DFT results

Crystal, Symmetry, System, Method, Formation enthalpy [eV]
BiSb₃Se₂Te₄, P1, "neutral bismuth-on-antimony antisite defect (site 1 of 3), relative to the pure elements, supercell of 30 atoms", PET-MAD-S 1.6+D3(BJ) (machine-learned potential), -0.4
VIr₃, I4/mmm, "neutral vanadium-on-iridium antisite defect (site 1 of 2), 32-atom simulation cell, Ir-rich chemical potentials", SevenNet-0 (machine-learned potential), 1.2